Computed values

## zinc blende gallium monoarsenide, defect pair of Se at the As position and a H interstitial defect (Se_As–H_i), lowest-energy structure taken separately for each charge
DFT-r2SCAN results
remark: the pair may not be bound
transition level above valence band (+2/0): 0.12 eV
pressure coefficient of the transition level's height above the valence band (+2/0): -35 meV/GPa
pressure coefficient of the transition level's depth below the conduction band (+2/0): 146 meV/GPa

## SiHBr2 adsorbed on the W(110) surface
rev-vdW-DF2 results
remark: some starts fell apart, so it may be short-lived
net Bader charge on the adsorbate: -0.57 e
work function change on adsorption (one adsorbate per 1.14 nm²): 0.06 eV
highest harmonic wavenumber of the adsorbate: 1490 cm-1

## amorphous-phase ZrSiO4, one Ar atom, at one cell's bottleneck, in a ring of 2 Zr, 3 Si and 5 O atoms, centred 1.68 Å from the nearest atom of the undisturbed glass, closest contact Ar to O 2.59 Å
transition-state theory on r2SCAN+rVV10 results
remark: not checked against measurements; a learned potential made the glass; bonds of the glass change; uncertain by an order of magnitude or more; a real film may be far more permeable
log10 of the permeability in mol/(m s Pa) (that cell's, dilute gas, 25 °C): -58.4
log10 of the permeability in mol/(m s Pa) (that cell's, dilute gas, 200 °C): -42.1
log10 of the permeability in mol/(m s Pa) (that cell's, dilute gas, 400 °C): -33.8
log10 of the permeability in mol/(m s Pa) (that cell's, dilute gas, 900 °C): -25.5

## sinoite (disilicon dinitride oxide), defect pair of F at the O position and P at the Si position (F_O–P_Si), charge +1, spin 1/2, about C1 symmetry, nucleus: O with 2 Si at 1.61 to 1.63 Å, 2.98 Å from the atom with the most spin
DFT-HSE06 results
principal ¹⁷O hyperfine value (smallest in size): -1.86 MHz
principal ¹⁷O hyperfine value (middle in size): -2.07 MHz
principal ¹⁷O hyperfine value (largest in size): -9.85 MHz
core-polarization part of the isotropic ¹⁷O hyperfine coupling: 1.88 MHz

## In2O3 with an amorphous structure, In atom (with a share of the trapped electrons; neighbours O at 2.06, 2.15, 2.28 and 2.52 Å; nearest metal In at 2.83 Å; 3.98 Å from the defect) at interstitial H (charge -1; as a hydroxyl; nearest metals In at 2.6 Å, In at 2.7 Å, In at 2.9 Å, In at 3.2 Å and In at 3.2 Å)
DFT-r2SCAN results
remark: not checked against measurements; a learned potential made the glass; metals trap two of the electrons, and in HSE06 such forms are almost never as stable as charge +1; includes a lasting rearrangement of the glass; without the cell's charged background, about 0.2 eV higher per unit of positive charge; with the core hole its sign may differ
initial-state In 1s binding-energy shift (relative to its element's mean in the defect-free film): 0.46 eV
initial-state In 1s binding-energy shift (relative to the same atom without the defect): 0.35 eV

## vapor-phase conversion of ZrF4 and SiCl4 into ZrClF3 and SiCl3F by exchange of ligands
transition-state theory with Eckart tunneling on PW6B95-D3(BJ)//ωB97X-D3(BJ) results
remark: not checked against measurements; part of the path wasn't followed, so the barrier may be higher
log10 of the rate constant in cm³ molecule⁻¹ s⁻¹ (100 °C, high-pressure limit): -20.5
log10 of the rate constant in cm³ molecule⁻¹ s⁻¹ (200 °C, high-pressure limit): -19.3
log10 of the rate constant in cm³ molecule⁻¹ s⁻¹ (300 °C, high-pressure limit): -18.4
log10 of the rate constant in cm³ molecule⁻¹ s⁻¹ (400 °C, high-pressure limit): -17.8

## elementary step HBr* → Br* + H* on the Al-terminated Al3Ti(110) surface bearing 8.6 pre-adsorbed Br per nm², in-plane cell area 1.4 nm²
harmonic transition-state theory on optB88-vdW//rev-vdW-DF2 results
remark: the same calculation in rev-vdW-DF2 missed its lab check on clean surfaces' barriers; the surface itself rearranges; the layer rearranges into a lower form than its reference; the layer has a lower arrangement that the search missed; counts from the reactant's rearranged layer; may include a further rebuilding of the surface
log10 of the forward rate constant in s⁻¹ (200 °C): 1.2
log10 of the forward rate constant in s⁻¹ (300 °C): 3.0
log10 of the forward rate constant in s⁻¹ (400 °C): 4.2

## Ge vacancy close to the interface of a Si0.5Ge0.5 epilayer pseudomorphically strained to Si(001), 7.7 angstroms inside the Si0.5Ge0.5 from interface 1, at a site with 3 Ge and 1 Si bonds
TASK results
remark: one site in one model; a nearby site is lower; a lower state of another sort isn't counted; the defect moves or rebonds away from this site; the same calculation in HSE06 missed its lab check
transition level above valence band of Si0.5Ge0.5 (-1/-2): 0.30 eV

## adsorbate-free ZrN(100), ordered monolayer of the phosphonic acid C12H27O3P (R-PO(OH)2 → RPO3H* + ½ H2, R = dodecyl), areal density 3.82 nm⁻², 2-molecule supercell
BEEF-vdW on rev-vdW-DF2 geometries results
remark: this kind of calculation missed its lab check; such changes were mostly too negative
change in work function on coating: 0.32 eV

## orthorhombic LiRh3 in No. 44, orientation-averaged, single crystal, diffuse surface scattering (p = 0)
r2SCAN + a Boltzmann size-effect model results
remark: not checked against measurements; its bulk resistivity comes from a calculation that missed its lab check
thin-film resistivity at 295 K (5 nm thick): 20.4 μΩ cm
thin-film resistivity at 295 K (10 nm thick): 16.5 μΩ cm
thin-film resistivity at 295 K (20 nm thick): 14.5 μΩ cm
thin-film resistivity at 295 K (50 nm thick): 13.4 μΩ cm

## gas-phase abstraction by F from the nickel complex Ni(tmeda)Cl2, yielding Ni(CH3N(CH3)CH2CHN(CH3)CH3)Cl2 and HF, tmeda: tetramethylethylenediamine
transition-state theory with Eckart tunneling on PBE0-D3(BJ)//ωB97X-D3(BJ) results
remark: not checked against measurements; in ωB97M-V at 300 °C it's limited by collisions, so only an upper bound; spin-contaminated; part of the path wasn't followed, so the barrier may be higher; overstated, as the saddle lies below the reactants
log10 of the rate constant in cm³ molecule⁻¹ s⁻¹ (100 °C, high-pressure limit): -9.3
log10 of the rate constant in cm³ molecule⁻¹ s⁻¹ (200 °C, high-pressure limit): -9.2
log10 of the rate constant in cm³ molecule⁻¹ s⁻¹ (300 °C, high-pressure limit): -9.2
log10 of the rate constant in cm³ molecule⁻¹ s⁻¹ (400 °C, high-pressure limit): -9.2

## elementary step Si3H8* → SiH3SiH2SiH2* + H* on the F-precovered (5.1 per nm²) Si-terminated PtSi(011) surface, axes b < a < c, in-plane cell area 1.58 nm²
harmonic transition-state theory on RPBE//rev-vdW-DF2 results
remark: any barrier to entering the layer is left out
log10 of the reaction probability per collision from the gas (300 °C, if the layer doesn't block it): -16.5